DFT results

At the OFR2 level, a Va_{Mg}⁰ center (next to 1 Bi, 10 Mg and 1 Nb) in Mg₁₄NbBi (space group P-6m2) (supercell of 48 atoms) shows a D(E) averaged from about 0.4 eV below to about 0.4 eV above EF of 0.493 states/eV per atom.
At the BEEF-vdW level, CoFePdNi (space group P2/m) shows a D(E) averaged from about 0.4 eV below to about 0.4 eV above EF of 0.897 states/eV per atom, an electron spin polarization in an energy window around EF of -66.89 % and a largest local spin magnetic moment μ_spin of 2.815 Bohr magnetons.
According to r2SCAN+D3(BJ)-ATM, BaAu2AlSn (space group P4/nmm) has a D(E) averaged from about 0.4 eV below to about 0.4 eV above EF of 0.439 states/eV per atom.
According to PBEsol, a Ba_{La} center (site 1 of 2) in La₃Ag₃Zn₈ (space group C2/m) (1 out of 6) has a D(E) averaged from about 0.4 eV below to about 0.4 eV above EF of 0.528 states/eV per atom.